DFT results

K2SnH6 in Fm-3m was studied in hybrid DFT (HSE06), where its computed min. direct gap equals 2.630 eV and its hole conductivity effective mass (directional harmonic mean) equals 0.870 m₀.